DFT results

HfZrO$_4$ (#59) by DFT-r2SCAN → calculated E$_g$^dir 4.721 eV
Si$_2$TiO$_6$ (#139) by GW (G0W0@PBE) → calculated E$_g$^dir 1.474 eV
YAl$_3$O$_6$ (#146) by DFT-PBE → calculated E$_g$^dir 5.122 eV
In2GaAs3 (P3m1) by DFT-HSE06 → calculated E$_g$^dir 0.381 eV
Al$_4$P$_2$AsSb (#25), under 6 GPa by DFT (LDA) → calculated E$_g$^dir 0.515 eV
Li$_2$PbWO$_6$ (#83) by DFT-HSE06 → calculated E$_g$^dir 1.523 eV
AlGaV$_2$Se$_8$ (#5), (001) in-plane biaxial strain of +1.5% by PBE0+D3(BJ)-ATM → calculated E$_g$^dir 1.634 eV
3C-SiC by GFN1-xTB (tight binding) → calculated E$_g$^dir 3.830 eV; vs lab value: smallest direct gap 6.0 eV (cubic, 300 K)